DFT results

LAK on r2SCAN geometries predicts that an O atom (bonded to 1 In and 2 Ga; 2.37 Å from the defect) at interstitial H (charge -1; as a hydroxyl; nearest metals Zn at 2.1 Å, Ga at 2.3 Å, Ga at 2.5 Å, In at 2.9 Å and In at 3.2 Å) in amorphous InGaZnO4 (cooled at 270 K/ps) (remark: such values missed their lab check; a learned potential made the glass; metals trap two of the electrons, and in HSE06 such forms are almost never as stable as charge +1; includes a lasting rearrangement of the glass) has a ¹⁷O quadrupolar coupling constant C_Q of 4.00 MHz.